First-principles data

DFT-r2SCAN run on MgZrPdZn (F-43m), (110) surface, 9.2 Å film finished: calculated energy gap = 0.00 eV
DFT-HSE06 run on Ca2BiF(001) slab (P21/c, #14), 10.3 Å thick finished: calculated energy gap = 2.09 eV
HISS run on La4Pd2Ag5(100) slab (P2/m, #10), 22.1 Å thick finished: calculated energy gap = 0.00 eV
DFT-HSE06 run on TiSiO4 (titanium orthosilicate) (P-421m, #113) finished: calculated energy gap = 3.40 eV
DFT-HSE06 run on CsAuTeSe2(001) slab (C2/c, #15), 10.9 Å thick finished: calculated energy gap = 2.30 eV
HISS run on KTlCdSnTe4 (I222), (010) surface, 12.6 Å film finished: calculated energy gap = 2.27 eV
TASK run on Al3AsSb2 (I-4m2), (100) surface, 10.6 Å film finished: calculated energy gap = 1.17 eV
HSE03 run on CrTiHfN3(11-20) slab (P3m1, #156), 9.2 Å thick (remark: not the ground state) finished: calculated energy gap = 0.00 eV